Simulation summary

trigonal CsSrInCl6 in P312 was studied in vdW-DF3-opt2, where its theoretical direct band gap equals 3.626 eV.

Within GGA-PBEsol, rhombohedral LaAuS2 in R-3m is found to have an electron effective mass of 0.72 m0.

Within GGA-PBEsol, rhombohedral CdHgZn2S4 in R3m is found to have an electron effective mass of 0.10 m0.

hexagonal SrPtGa in P-6m2 was studied in r²SCAN, where its bulk resistivity at room temperature equals 23.8 μΩ cm.

Within HISS, monoclinic TaNb3B4 in Cm is found to have a theoretical energy gap of 0.00 eV.

Within r2SCAN+D3(BJ), Bi4SOSe2Cl4 in Cm (+1.5% uniaxial strain along [001]) is found to have a lowest zone-center optical phonon frequency (negative if imaginary) of -35.16 cm^-1.

zinc blende beryllium sulfide ([110] axis strained by +2%, remaining dimensions unchanged) was studied in r²SCAN, where its strain-induced change in total energy equals 3.353 meV/atom and its longitudinal stress in uniaxial tension (+) or compression (−) equals 3.778 GPa.

trigonal In2Al4P3As3 in P3m1 was studied in HSE06 (remark: without LO-TO splitting), where its highest Γ-point phonon frequency equals 463 cm^-1.